Simulation summary

r2SCAN run on Rh at the Σ3 (110) twist grain boundary in bcc Mo, one solute atom per 0.84 nm² (remark: not checked against measurements) finished: energy change on moving the solute from a substitutional site in bulk Mo to its most stable site on either fracture surface = -0.94 eV